First-principles data

gas-phase reaction Hf(CH3O)3Cp + SiH3OH → Hf(OSiH3)(CH3O)2Cp + CH3OH, second reactant: a molecular model of a lone silanol, in its smallest model; surface modeled: silica
functional: ωB97M-V//ωB97X-D3(BJ)
remark: not checked against measurements
reaction free energy ΔG at 200 °C and 1 bar: -23.9 kJ mol⁻¹
reaction free energy ΔG at 300 °C and 1 bar: -23.5 kJ mol⁻¹
reaction free energy ΔG at 400 °C and 1 bar: -23.0 kJ mol⁻¹